- clean CoSi2(111) with the surface stacking sequence Si/Co/Si, Hf atom (bonded to 4 I, and to Co and 3 Si of the surface) of intact adsorbed HfI4, coverage 0.91 × 10¹⁴ cm⁻²: r2SCAN on r2SCAN+rVV10 geometries (remark: at best metastable, as a reacted form is lower) Bader charge on Hf in the ground state 1.84 e, final-state partial charge on Hf from Bader analysis, including the charge of the core hole 1.40 e, number of electrons gained by the adsorbate on core-hole formation from Bader analysis, which overestimates the charge transfer 1.16
- gaseous MoF6, name: molybdenum hexafluoride: binary-encounter-Bethe (BEB) theory on G0W0 levels//ωB97X-D3(BJ) (remark: not checked against measurements) ⟨σ_ion v⟩ for Maxwellian electrons at kT_e = 2 eV 1.8e-17 m³/s, ⟨σ_ion v⟩ for Maxwellian electrons at kT_e = 3 eV 3.7e-16 m³/s, ⟨σ_ion v⟩ for Maxwellian electrons at kT_e = 5 eV 4.8e-15 m³/s, ⟨σ_ion v⟩ for Maxwellian electrons at kT_e = 10 eV 4.1e-14 m³/s
- homogeneous gas reaction in which RhHF5 and BH3 swap ligands to yield RhH2F4 and BH2F: ωB97X-D3(BJ) (remark: a species has a lower, rearranged form; a species is a high-lying quartet, not what would really form) ΔS of reaction at 1 bar and 298 K 22.2 J/(mol K), reaction zero-point energy change ΔE_ZPE -11.1 kJ mol⁻¹
- In-Ga-Zn oxide (amorphous, 3:2:1 metal atomic ratio), In atom (with a share of the trapped electrons; neighbours O at 2.13, 2.19, 2.21, 2.28 and 2.41 Å; nearest metal Ga at 2.63 Å; 1.92 Å from the defect) at an O vacancy (charge 0; the missing O was bonded to 1 In and 2 Ga; nearest metals Ga at 1.5 Å, In at 1.9 Å, Ga at 2.2 Å, Ga at 3.4 Å and Ga at 3.5 Å): DFT-r2SCAN (remark: a learned potential made the glass) excess s-electron population in the atomic sphere over that of the same atom in the absence of the defect 0.07
- reaction AlH(CH3)2* → Al(CH3)2* + H* on Al/Sc-terminated Al3Sc(111) precovered with 3.0 (Cp) per nm², surface cell area 2.03 nm²: r2SCAN+rVV10//rev-vdW-DF2 (remark: this method puts whole depositions too far uphill; the surface itself rearranges; may include a further rebuilding of the surface) reaction energy at infinite separation of the adsorbed species -0.32 eV
- tetragonal SrTiO3, Mg–F defect pair (Mg_Ti–F_O), charge 0, spin 1/2, on the O site with 4 Sr and 2 Ti at a mean 2.49 Å, about C1 symmetry, nucleus: Mg with 5 O at 1.99 to 2.04 Å and 1 F at 2.02 Å, part of the defect, 2.04 Å from the atom with the most spin: DFT-HSE06 (remark: this charge is never the stable one; some of the distortion may be the host's own; the isotropic part lacks core polarization) isotropic HFCC of magnesium-25 2.28 MHz, anisotropic ²⁵Mg hyperfine coupling constant b (A∥ = a + 2b) -0.27 MHz
- monoclinic ZrO2 in P21/c, Pd at the Zr position (Pd_Zr), total magnetic moment 1 μB for q = -1 and 0 μB for q = -2, metastable configuration at q = -1: HISS (remark: the carrier changes its orbital on the way; the host also self-traps holes; such barriers missed their lab check, and real ones can be far lower) E_b (Marcus), hole capture, q = -2 0.22 eV
- tetragonal rutile SnO2, Rh at the Sn position (Rh_Sn), most stable configuration of each charge state: DFT-HSE06 (remark: the supercell may bias an open shell's anisotropy; not checked against measurements) defect level E(0/-1) − E_v, hydrostatic strain with ΔV/V₀ = -1.5% 2.266 eV, defect level E(0/-1) − E_v, hydrostatic strain with ΔV/V₀ = +1.5% 2.151 eV, defect level E(0/-1) − E_v, (001) biaxial strain of -2% 2.338 eV, defect level E(0/-1) − E_v, (001) biaxial strain of +2% 2.097 eV, CTL (0/-1) referenced to the valence band edge at -1% strain, uniaxial loading along [100] 2.222 eV, CTL (0/-1) referenced to the valence band edge at +1% strain, uniaxial loading along [100] 2.197 eV
- SiHCl2 on the Si-terminated tetragonal WSi2(112) surface at an initial Br coverage of 6.4 atoms/nm², surface cell area 1.24 nm²: rev-vdW-DF2 (remark: the surface itself rearranges; the layer rearranges into a higher form than its reference, and a lower one may exist; the layer has a lower arrangement that the search missed) shortest Si-Si bond length at the adsorbate/surface interface 2.36 Å, longest Cl–Si bond in the adsorbed species 2.07 Å, internal Si-H bond length of the adsorbate 1.49 Å
- gaseous PI, name: phosphorus monoiodide: binary-encounter-Bethe (BEB) theory on G0W0 levels//ωB97X-D3(BJ) (remark: not checked against measurements) σ_ion (total, electron impact, 10 eV) 0.259 Å², σ_ion (total, electron impact, 12 eV) 1.12 Å², σ_ion (total, electron impact, 15 eV) 3.06 Å², σ_ion (total, electron impact, 20 eV) 5.49 Å², σ_ion (total, electron impact, 30 eV) 8.22 Å², σ_ion (total, electron impact, 50 eV) 9.57 Å²
- wurtzite GaN with Sr on 12.5% of the cation sites and Hf on 12.5% of the cation sites, stress-free, one quasi-random Ga36Sr6Hf6N48 cell, uniform polarization reversal through the layered hexagonal structure: DFT (LDA) (remark: not checked against measurements) polarization reversal barrier 312.1 meV per formula unit, energy of the switched state referenced to the as-built state, dopants staying on the same sites -5.5 meV per formula unit, ½ΔP on switching, c-axis component 120.6 μC cm⁻²
- (110)-oriented silicon in which every top surface atom carries one H atom, etch step H2O2(g) → H2O (near the surface, with no covalent bond to it) + O (on the site's own Si and its neighbour Si), with the surface's Si-Si parted (the first reaction of H2O2 near the Si-Si back bond of (*Si)(*SiH)2SiF), 1.25 nm² surface cell: RPBE//r2SCAN+rVV10 (remark: not checked against measurements) adsorption energy E_ads before reaction (negative = exothermic) 0.08 eV, ΔE_rxn from isolated reactants to product -4.19 eV
- clean monoclinic HfO2(-111) surface, Cl atom (in Cl3Ti; bonded to Ti, and to 2 Hf of the surface) of the adsorbed product of the step TiCl3* → TiCl2* + Cl* (earlier: TiCl4 dissociates at its bond to Cl), coverage 0.76 × 10¹⁴ cm⁻²: PBEsol ΔSCF on r2SCAN+rVV10 geometries (remark: its lab check passed, but had no case like this; the product may have lower forms) binding energy E_b of the chlorine 2p3/2 level with respect to the vacuum level of the surface without adsorbates (calibrated to one measured line) 203.81 eV
- rock salt-type GaN:Zn,Sn (8.33% Zn, 8.33% Sn, relative to all cations), no applied stress, one SQS realization with cell contents Ga40Zn4Sn4N48: r2SCAN+rVV10 effective number of nearest neighbors of Ga 5.9, average length of bonds to Ga 2.113 Å, effective number of nearest neighbors of Sn 6.0, average length of bonds to Sn 2.155 Å, effective number of nearest neighbors of Zn 5.9, average length of bonds to Zn 2.196 Å
- HfS2 under HfSSe (S-Hf-Se from the bottom), AbC BaC-stacked bilayer, site letters run upward, cations lowercase and anions uppercase, layers constrained to equal in-plane lattice constants: rev-vdW-DF2 (remark: not checked against measurements) change in electrostatic potential from the bottom vacuum to the top vacuum -37.3 mV, interlayer shear mode of rigid layers 13.0 1/cm, layer-breathing mode (LBM) frequency for rigid layers 30.5 1/cm
- shorted capacitor of tetragonal (P4mm) PbTiO3 (001) on SrO-ended SrRuO3(001) and under Pt(001), 17 cation planes thick, ending in TiO2, cubic perovskite SrRuO3 and fcc Pt strained to fit the film, abrupt single-domain model, polarized away from the top interface, reached by spontaneous reversal from the opposite polarity, at the interface that the polarization points away from: r2SCAN+rVV10 (remark: not checked against measurements; the film reconstructed here) height of the first electrode layer above the film's outermost cations 2.30 Å, Δz_buckling (first electrode layer) 0.00 Å, σ_Bader (electrode half next to the interface) 1.19 e/nm², mean QTAIM charge of the outermost O atoms in the film -1.10 e, greatest out-of-plane protrusion of the film's O atoms past its interfacial cation layer 0.21 Å
- SiO2 (amorphous, surface OH: 4.1 nm⁻²), band of the bend of OH bonded to Si (mixed with the Si-O stretch of OH bonded to Si; the lower in wavenumber of 2 such; 3 modes per cell) at the reacting site after the step O-H* + HfCl4 → O-HfCl3* + HCl, cell area 1.5 nm²: rev-vdW-DF2 (remark: not checked against measurements; one small patch, and a learned potential made the glass; the product may have lower forms) integrated IR absorption intensity per cell, polarised along the surface normal 30 km/mol
- isolated Ni_ad on Ir(111) (biaxial tension, ε = 3%): transition-state theory on r2SCAN+rVV10 (remark: not checked against measurements) rate constant k_hop(25 °C) per path, easiest direction 3e+06 s⁻¹, rate constant k_hop(100 °C) per path, easiest direction 5e+07 s⁻¹, rate constant k_hop(250 °C) per path, easiest direction 1.3e+09 s⁻¹, rate constant k_hop(400 °C) per path, easiest direction 7.6e+09 s⁻¹
- monocation [Mn(H2PO4)(OH)(H2O)4]⁺ in water solution, octahedral, quintet, ligand bound by 1 phosphoryl O, protonated at phosphoryl O ×2; ligand, in any protonation state: phosphate: ωB97M-V/SMD//B3LYP-D4 with no outer waters HOMO eigenvalue -10.867 eV, ε_LUMO (orbital may be diffuse) -1.171 eV, continuum solvation free energy ΔG_solv -401.9 kJ mol⁻¹, electric dipole moment μ (centre-of-mass origin) 15.07 D
- RuAl in Pm-3m, P randomly substituted for Al, Al-site fraction 24%, overall site fraction 11.8/100: DFT-PBEsol mass per unit volume 8.30 g/cm³, ΔV/V_0 vs. the defect-free crystal with equal site count (uncertainty ≥ 0.5 percentage points) -2.2 %
- Ga3AlP4 in P-43m, Ge at the Al position (Ge_Al), ordered alloy, at the chemical-potential limit that minimizes the defect formation energy, μ_Ge = 0 eV and μ_Al = -1.45 eV referenced to the elements: r2SCAN with HSE06 band edges (remark: not checked against measurements) formation energy (charge +1, Fermi level at VBM) -0.98 eV, E_form (E_F at midgap) 0.17 eV
- wurtzite ZnO doped with Ga (12.5% of cation sites), charge-compensated by cation vacancies (6.25% of cation sites), no applied stress, one SQS realization with cell contents Zn39Ga6O48: DFT-PBEsol (remark: not checked against measurements) longitudinal sound velocity v_33^D 5.87 km/s
- V_Si defect near SiO2-covered Si(001) (model 2), depth in Si = 2.7 Å, relative to interface 1: HISS (remark: one site in one model; includes a wider rearrangement of the stack; the same calculation in HSE06 missed its lab check) thermodynamic charge-state transition energy (+1/0) from the top of the silicon valence band 0.40 eV, thermodynamic charge-state transition energy (0/-1) from the top of the silicon valence band 0.80 eV
- reaction Ru(Me-amd)2(CO)2* → Ru(CH3NC(CH3)NCH2)(Me-amd)(CO)2* + H* on Ru(0001) precovered with 12.6 Si per nm², 1.59 nm² cell, Me-amd: N,N'-dimethylacetamidinate: rev-vdW-DF2 (remark: this method missed its lab check on clean surfaces' barriers; the surface itself rearranges; an adsorbed state may be short-lived; the layer has a lower arrangement that the search missed; the search may have missed a lower arrangement of the layer) activation energy (E_a) relative to the adsorbed reactant state 0.53 eV
- initially bare Mo(100), after adsorbing 2.5 H per nm², removal of one surface atom as Mo(g), 0.79 nm² cell: r2SCAN+rVV10 (remark: not checked against measurements; an upper bound; r2SCAN+rVV10's magnetism here may be an artefact) energy cost of removal at the easiest site found, with any ligands abstracted from the surface 6.63 eV
- Al2SiO5 in non-crystalline form, reaction Al-O + H2 → Al-H + H-O of one molecule with one Al-O bond, one site selected for a low-lying transition state and product, d(Al–O) = 1.7 Å, ∠Al–O–Al = 126°, attacked Al with 4 O neighbors, leaving O with 2 Al: r2SCAN on r2SCAN+rVV10 geometries (remark: barely checked against measurements; a learned potential made the glass; other bonds change too; probably about 0.2 eV too low, to judge by coupled cluster on molecules; the search is unsure in glasses with a metal; the attacked bond doesn't fully break) ΔE‡ (relative to the separated gas molecule and glass) 0.87 eV, activation energy E_a from the lowest-energy pre-reaction state at the bond 0.80 eV
- Ge vacancy near the GeO2/Ge(001) interface, d = 2.1 Å into Ge from interface 1, 4 bonded Ge neighbours: HISS (remark: one site in one model; the defect moves or rebonds away from this site; includes a wider rearrangement of the stack; not converged with the cell's size; the same calculation in HSE06 missed its lab check) thermodynamic charge-state transition energy (0/-1) from the top of the germanium valence band 0.40 eV, thermodynamic charge-state transition energy (-1/-2) from the top of the germanium valence band 0.74 eV
- antipolar orthorhombic (Pbca) ZrO2 with Ga on 6.25% of the cation sites and compensating vacancies on 1.56% of the O sites, clamped to the polar phase's (111) plane at -1% biaxial strain, in its own lowest orientation, one quasi-random Zr30Ga2O63 cell: r2SCAN+rVV10 mean q_B(Ga) 2.01 e, mean q_B(Zr) 2.68 e, mean q_B(O) -1.34 e
- gas-phase abstraction Cu(Me-amd) + CH3 → Cu(CH3NC(CH3)NCH2) + CH4, Me-amd: N,N'-dimethylacetamidinate: transition-state theory with Eckart tunneling on ωB97M-V//ωB97X-D3(BJ) (remark: not checked against measurements; overstated, as the saddle lies below the reactants) high-pressure-limit log₁₀(reaction efficiency per collision) at 100 °C -1.9, high-pressure-limit log₁₀(reaction efficiency per collision) at 200 °C -2.5, high-pressure-limit log₁₀(reaction efficiency per collision) at 300 °C -2.9, high-pressure-limit log₁₀(reaction efficiency per collision) at 400 °C -3.1
- In-Ga-Zn oxide (amorphous, 4:1:1 metal atomic ratio), O atom (neighbours In at 2.17 Å (which has 6 O), In at 2.19 Å (6 O), In at 2.35 Å (6 O), In at 2.40 Å (5 O); 3.86 Å from the defect) at an O vacancy (charge 0; the missing O was bonded to 4 In; nearest metals In at 1.8 Å, In at 2.0 Å, In at 2.4 Å, In at 2.7 Å and In at 3.6 Å), convolved with a 1 eV broadening function, energies calibrated on the observed peak of ZnO: r2SCAN with a full core hole (remark: not checked against measurements; a learned potential made the glass; it may ionize in a larger cell) cross section at the 1st of 2 maxima in the O K-edge NEXAFS spectrum 1.06 Mb, oxygen K-edge photoabsorption cross section at peak 2 of 2 0.97 Mb
- α-Ga2O3 (R-3c) with Sn on 1.56% of the Ga sites (6.5×10²⁰ cm⁻³), periodic array of neutral dopants, at the undoped r2SCAN lattice, no spin-orbit coupling: DFT-r2SCAN (remark: not checked against measurements) Fermi level relative to the conduction band minimum of the undoped host at the same electron concentration with a jellium background 0.885 eV
- bare (100) face of Cu, one impact of a neutral 50 eV Ar atom, normally incident, aimed 0.95 Å from one top-layer Cu atom and 1.75 Å from another, substrate temperature 0 K, depths relative to the highest substrate atom, negative above it: r2SCAN molecular dynamics (remark: one trajectory, not a mean) potential energy gain after 0.8 fs -0.03 eV, potential energy gain after 5 fs -0.02 eV, potential energy gain after 9.2 fs 0.16 eV, potential energy gain after 13.4 fs 1.18 eV, potential energy gain after 17.7 fs 7.27 eV, potential energy gain after 21.7 fs 19.80 eV